Calculated properties

## single Fe adatom on uncoated NiAl(110)
transition-state theory on rev-vdW-DF2 with r²SCAN+rVV10's prefactor results
remark: the same calculation in r2SCAN+rVV10 missed its lab check on barriers
hopping rate per path in the second easiest direction at 25 °C: 13000 s⁻¹
hopping rate per path in the second easiest direction at 100 °C: 640000 s⁻¹
hopping rate per path in the second easiest direction at 250 °C: 5.2e+07 s⁻¹
hopping rate per path in the second easiest direction at 400 °C: 6e+08 s⁻¹